When Na3AgBi4 (P4/mmm) is calculated with r2SCAN+rVV10, the crystal density is 7.80 g/cm^3, the decomposition energy (negative if stable) is 66 meV/atom, the E_coh is 2.32 eV/atom and the total DOS at the Fermi energy is 0.39 per eV per atom. We ran r²SCAN on tetragonal TiBeP (P4/nmm, #129) and found that its crystal density is 4.02 g/cm^3, its decomposition energy (negative if stable) is 190 meV/atom, its E_coh is 4.65 eV/atom and its total DOS at the Fermi energy is 0.53 per eV per atom.